Computed values

Bi2Sb2SeTe2S3, 2D sheet; PET-OMAD-S (machine-learned potential) (remark: doubtful: the cell and its end members may not have kept one structure); energy of mixing from Bi2Sb2SeTe5 and Bi2Sb2SeS5 as such sheets: -3.784 meV/atom
ScBi3Sb4Se4Te8, 2D sheet; HSE (remark: doubtful); electron affinity: 4.45 eV
Zr3Ta2C5 (C2/m, no. 12), neutral zirconium monovacancy (VZr) (site 2 of 2), 30-atom supercell, elemental reference states; PET-OMat-S (machine-learned potential); formation energy: 6.20 eV
ScAlN2 (Pna21, no. 33), (010) facet, slab thickness = 10.3 Å; r²SCAN; mean distance to the nearest neighbour: 1.900 Å; distance between the film's outermost nuclei: 8.567 Å; shortest distance between two atoms: 1.799 Å
In3PAsSb (P3m1, no. 156), (11-20) facet, slab thickness = 8.9 Å; HSEsol; theoretical smallest direct gap: 1.368 eV
Mg3NiO4 (Pm-3m); GGA-PBEsol (remark: not the ground state; doubtful); largest spin moment on one atom: 0.311 μB
alpha-Ti3O5; SevenNet-0 (machine-learned potential); formation energy: -3.01 eV/atom [experiment: Ti3O5 (A (low-temperature solid), C2/m): formation enthalpy = -2459.2 kJ/mol, or -3.1859 eV/atom (298 K)]
GeLu2TiO6 (R3, no. 146); MACE-MPA-0 (machine-learned potential); volume: 13.2 Å³/atom
CoNi2Cu3 (Pmmm, no. 47); GGA-PBEsol; density of states within about 0.2 eV of the Fermi level: 0.813 states/eV per atom; spin polarisation near the Fermi level: -55.04 %; largest spin moment on one atom: 1.717 μB
In2AlSb3 (P3m1, no. 156), (11-20) facet, slab thickness = 9.1 Å; SCAN (remark: doubtful: it includes the strain energy of another functional's geometry); surface energy: 0.48 J/m2
Pt4Te7S (P3m1, no. 156); rVV10; volume: 25.9 Å³/atom
CoNiCu (I4mm), (100) surface, 6.2 Å film; r²SCAN; work function: 4.39 eV
Ga2AsSb (P3m1, no. 156); DFT-LDA (remark: doubtful: it includes the strain energy of another functional's geometry); formation energy: -0.17 eV/atom
Ti2NbN3 (Immm, no. 71), (010) facet, slab thickness = 8.6 Å; DFT-LDA; work function: 3.34 eV
Cu6GaSn (P-6m2, no. 187); r²SCAN; lattice constant a: 5.353 Å; lattice constant c: 4.231 Å; density: 9.012 g/cm³; mean distance to the nearest neighbour: 2.580 Å; mean distance from Cu to its 12 nearest neighbours: 2.644 Å
LiI (P63mc, no. 186), (10-10) facet, slab thickness = 15.8 Å; GGA-PBE; surface energy: 0.11 J/m2
Ba2Si3Ge (Imm2, no. 44); PET-MAD-S 1.6 (machine-learned potential); formation energy: -0.45 eV/atom
MoRu3Si4 (P-6m2); GGA-PBE (remark: doubtful: it includes the strain energy of another functional's geometry); energy of mixing from RuSi and MoSi in the P-6m2 structure: -16.55 meV/atom
SrZrGaSb (Amm2, no. 38), (010) facet, slab thickness = 8.4 Å; GGA-PBE; surface energy: 1.02 J/m2
PbCdS2 (R-3m), (11-20) surface, 4.0 Å film; HSE06@PBE; electron affinity: 2.88 eV
Fe3Ni2 (C2/m, no. 12); GGA-PBE; density of states within about 0.2 eV of the Fermi level: 0.835 states/eV per atom; spin polarisation near the Fermi level: -50.14 %; largest spin moment on one atom: 2.621 μB [experiment: Fe0.6Ni0.4 (alloy, Fm-3m): ordered moment = 2.44 μB (polycrystal, for Fe, 298 K, disordered, neutron scattering)]
BiSbTe3 (R3m), sheet, 2 layers; HSE (remark: doubtful); electron affinity: 4.27 eV
LiVO2 (R-3m, no. 166), (11-20) facet, slab thickness = 6.9 Å; r²SCAN (remark: doubtful: it includes the strain energy of another functional's geometry); surface energy: 1.60 J/m2
Fe3CoPtNi (P4mm, no. 99); r²SCAN; density of states within about 0.4 eV of the Fermi level: 0.630 states/eV per atom; spin polarisation near the Fermi level: -58.92 %; largest spin moment on one atom: 3.181 μB